| Crystal | Symmetry | System | Functional | Remark | Isotropic hyperfine parameter a of ¹⁸⁹Os [MHz] |
|---|---|---|---|---|---|
| cubic MgO | Fm-3m, cubic | Os_Mg center, charge +3, spin 3/2, about Oh symmetry, nucleus: Os with 6 O at 1.96 to 1.97 Å, part of the defect and with the most spin | DD-PBE0 on HSE06 geometries | transition-metal guests' couplings missed their lab check; much of the isotropic part may be the PAW potential's error; the PAW potential made test molecules' isotropic parts too large; the orbital term is left out, and may be large; the isotropic part lacks core polarization | -394 |